Computed values

With r2SCAN+U, we obtain for CuCo2(AsO4)2 [P-1] an average volume per atom of 12.0 Å³ per atom.
Calculations on CuPdCl4 [C2/m] with r2SCAN+U+rVV10 yield an average volume per atom of 24.0 Å³ per atom.
Calculations on CaBi4Cu3O12 [Im-3] with r2SCAN+U yield an average volume per atom of 13.2 Å³ per atom.
Calculations on ScZrPt4Si2 [Amm2] with DFT-r2SCAN yield an average volume per atom of 16.0 Å³ per atom.
With r2SCAN+U, we obtain for Ag2FeInO4 [P-3m1] an average volume per atom of 13.6 Å³ per atom.
With DFT-r2SCAN, we obtain for Eu4Cd2TlPb [P4/mmm] an average volume per atom of 30.7 Å³ per atom.
Calculations on C9H12N2O3 [P-1] with r2SCAN+rVV10 yield an average volume per atom of 8.9 Å³ per atom.
Calculations on Ca2RhGa [P21/m] with DFT-r2SCAN yield an average volume per atom of 24.5 Å³ per atom.
With DFT-r2SCAN, we obtain for Sc3AgAl3Sn2 [P-62m] an average volume per atom of 20.1 Å³ per atom.
With DFT-r2SCAN, we obtain for AgAuTe [F-43m] an average volume per atom of 23.9 Å³ per atom.
With DFT-r2SCAN, we obtain for Na3LiTi2O6 [C2/m] an average volume per atom of 10.3 Å³ per atom.
Calculations on Ba8AgSn2 [C2/m] with DFT-r2SCAN yield an average volume per atom of 46.4 Å³ per atom.